P42/nmc tetragonal ZrO2, Ca on 3.12% of cation sites, compensating O vacancies on 1.56% of O sites, clamped to the polar phase's (001) plane at +1% biaxial strain, in its own lowest orientation, one quasi-random Zr31CaO63 cell
functional: r2SCAN+rVV10
remark: not checked against measurements
minimum pseudocubic lattice parameter: 5.064 Å
b_pc (a_pc ≤ b_pc ≤ c_pc): 5.115 Å
largest pseudocubic lattice parameter: 5.326 Å

tetragonal (P42/nmc) HfO2 with Gd on 3.12% of the cation sites and Nb on 3.12% of the cation sites, stress-free, one quasi-random Hf30GdNbO64 cell
functional: hybrid DFT (HSE06)
remark: not checked against measurements
minimum pseudocubic lattice parameter: 5.068 Å
b_pc (a_pc ≤ b_pc ≤ c_pc): 5.072 Å
largest pseudocubic lattice parameter: 5.204 Å

Y-Nb co-doped m-ZrO2 (P21/c), 12.5 cat% Y and 12.5 cat% Nb, stress-free, one quasi-random Zr24Y4Nb4O64 cell
functional: DFT-PBEsol
remark: not checked against measurements
minimum pseudocubic lattice parameter: 5.138 Å
b_pc (a_pc ≤ b_pc ≤ c_pc): 5.225 Å
largest pseudocubic lattice parameter: 5.303 Å

monoclinic (P21/c) HfO2 with C on 6.25% of the cation sites, stress-free, one quasi-random Hf30C2O64 cell
functional: DFT (LDA)
remark: not checked against measurements
minimum pseudocubic lattice parameter: 5.082 Å
b_pc (a_pc ≤ b_pc ≤ c_pc): 5.098 Å
largest pseudocubic lattice parameter: 5.242 Å

tetragonal (P42/nmc) HfO2 with La on 6.25% of the cation sites and compensating vacancies on 1.56% of the O sites, clamped to the polar phase's (111) plane at -1% biaxial strain, in its own lowest orientation, one quasi-random Hf30La2O63 cell
functional: r2SCAN+rVV10
remark: not checked against measurements; the tetragonal cell is distorted, and is tetragonal only on average
minimum pseudocubic lattice parameter: 5.100 Å
b_pc (a_pc ≤ b_pc ≤ c_pc): 5.111 Å
largest pseudocubic lattice parameter: 5.149 Å

antipolar ZrO2 (orthorhombic, Pbca, No. 61) with cation-site occupancies of 6.25% La and 3.12% Ce and a compensating O-site vacancy fraction of 1.56%, stress-free, one quasi-random Zr29La2CeO63 cell
functional: DFT-PBEsol
remark: not checked against measurements
minimum pseudocubic lattice parameter: 5.067 Å
b_pc (a_pc ≤ b_pc ≤ c_pc): 5.138 Å
largest pseudocubic lattice parameter: 5.277 Å

antipolar orthorhombic (Pbca) ZrO2, clamped to the polar phase's (001) plane at +1% biaxial strain, in its own lowest orientation
functional: DFT (LDA)
remark: not checked against measurements
minimum pseudocubic lattice parameter: 4.947 Å
b_pc (a_pc ≤ b_pc ≤ c_pc): 5.066 Å
largest pseudocubic lattice parameter: 5.266 Å

Ca-Nb co-doped m-Hf0.5Zr0.5O2 (P21/c), 6.25 cat% Ca and 12.5 cat% Nb, stress-free, one quasi-random Hf13Zr13Nb4Ca2O64 cell
functional: hybrid DFT (HSE06)
remark: not checked against measurements
minimum pseudocubic lattice parameter: 5.135 Å
b_pc (a_pc ≤ b_pc ≤ c_pc): 5.187 Å
largest pseudocubic lattice parameter: 5.306 Å

Sc-W co-doped m-HfO2 (P21/c), 6.25 cat% Sc and 3.12 cat% W, stress-free, one quasi-random Hf29Sc2WO64 cell
functional: r2SCAN+rVV10
remark: not checked against measurements
minimum pseudocubic lattice parameter: 5.083 Å
b_pc (a_pc ≤ b_pc ≤ c_pc): 5.175 Å
largest pseudocubic lattice parameter: 5.255 Å

t-phase Hf0.5Zr0.5O2 (space group P42/nmc) with 6.25 cation% La and 6.25 cation% Ta, clamped to the polar phase's (001) plane at 0% biaxial strain, in its own lowest orientation, one quasi-random Hf14Zr14La2Ta2O64 cell
functional: DFT (r2SCAN)
remark: not checked against measurements; the tetragonal cell is distorted, and is tetragonal only on average; the atoms moved further after the cell was relaxed, which leaves some stress
minimum pseudocubic lattice parameter: 5.089 Å
b_pc (a_pc ≤ b_pc ≤ c_pc): 5.126 Å
largest pseudocubic lattice parameter: 5.291 Å

P42/nmc tetragonal HfO2, Mg on 6.25% of cation sites, compensating O vacancies on 3.12% of O sites, clamped to the polar phase's (111) plane at +2% biaxial strain, in its own lowest orientation, one quasi-random Hf30Mg2O62 cell
functional: DFT (LDA)
remark: not checked against measurements; the tetragonal cell is distorted, and is tetragonal only on average
minimum pseudocubic lattice parameter: 5.033 Å
b_pc (a_pc ≤ b_pc ≤ c_pc): 5.039 Å
largest pseudocubic lattice parameter: 5.113 Å

tetragonal (P42/nmc) ZrO2 with Tb on 6.25% of the cation sites and compensating vacancies on 1.56% of the O sites, stress-free, one quasi-random Zr30Tb2O63 cell
functional: DFT (LDA)
remark: not checked against measurements
minimum pseudocubic lattice parameter: 5.048 Å
b_pc (a_pc ≤ b_pc ≤ c_pc): 5.058 Å
largest pseudocubic lattice parameter: 5.098 Å

tetragonal (P42/nmc) ZrO2 with Al on 6.25% of the cation sites and compensating vacancies on 1.56% of the O sites, clamped to the polar phase's (111) plane at -2% biaxial strain, in its own lowest orientation, one quasi-random Zr30Al2O63 cell
functional: DFT (r2SCAN)
remark: not checked against measurements; the tetragonal cell has distorted in this method
minimum pseudocubic lattice parameter: 5.088 Å
b_pc (a_pc ≤ b_pc ≤ c_pc): 5.093 Å
largest pseudocubic lattice parameter: 5.252 Å

P42/nmc tetragonal ZrO2, Lu on 6.25% of cation sites, compensating O vacancies on 1.56% of O sites, clamped to the polar phase's (111) plane at -2% biaxial strain, in its own lowest orientation, one quasi-random Zr30Lu2O63 cell
functional: DFT-PBEsol
remark: not checked against measurements
minimum pseudocubic lattice parameter: 5.062 Å
b_pc (a_pc ≤ b_pc ≤ c_pc): 5.070 Å
largest pseudocubic lattice parameter: 5.171 Å

P42/nmc tetragonal ZrO2, Ga on 12.5% of cation sites, compensating O vacancies on 3.12% of O sites, clamped to the polar phase's (001) plane at -2% biaxial strain, in its own lowest orientation, one quasi-random Zr28Ga4O62 cell
functional: DFT (LDA)
remark: not checked against measurements; the tetragonal cell is distorted, and is tetragonal only on average
minimum pseudocubic lattice parameter: 4.902 Å
b_pc (a_pc ≤ b_pc ≤ c_pc): 5.087 Å
largest pseudocubic lattice parameter: 5.117 Å

non-polar orthorhombic (Pbcn) HfO2 with Ni on 3.12% of the cation sites and compensating vacancies on 1.56% of the O sites, stress-free, one quasi-random Hf31NiO63 cell
functional: r2SCAN+rVV10
remark: not checked against measurements
minimum pseudocubic lattice parameter: 4.906 Å
b_pc (a_pc ≤ b_pc ≤ c_pc): 5.201 Å
largest pseudocubic lattice parameter: 5.693 Å